Simulation summary

According to r2SCAN, a Ga atom (bonded to 4 O; 3.63 Å from the defect) at an O vacancy (charge 0; the missing O was bonded to 2 Ga; nearest metals Ga at 1.4 Å, Ga at 1.6 Å, Ga at 2.7 Å, Ga at 3.6 Å and Ga at 3.6 Å) in Ga2O3 in the amorphous state (remark: not checked against measurements; a learned potential made the glass; with the core hole its sign may differ) has a Ga 1s XPS binding energy shift (initial-state approximation) referenced to the mean of all Ga sites in the defect-free film of 0.56 eV and a Ga 1s binding energy shift in the initial-state approximation, relative to the same atom without the defect of 0.05 eV.

At the r2SCAN level, a Ga atom (bonded to 4 O; to 5 O without the defect; 3.95 Å from the defect) at an O vacancy (charge 0; the missing O was bonded to 2 Ga and 1 Zn; nearest metals Ga at 1.3 Å, Zn at 1.8 Å, Ga at 2.4 Å, Ga at 2.9 Å and Zn at 3.5 Å) in amorphous Ga-Zn oxide (Ga:Zn = 5:1) (remark: not checked against measurements; a learned potential made the glass; with the core hole its sign may differ) shows a Ga 1s XPS binding energy shift (initial-state approximation) referenced to the mean of all Ga sites in the defect-free film of -0.12 eV and a Ga 1s binding energy shift in the initial-state approximation, relative to the same atom without the defect of 0.28 eV.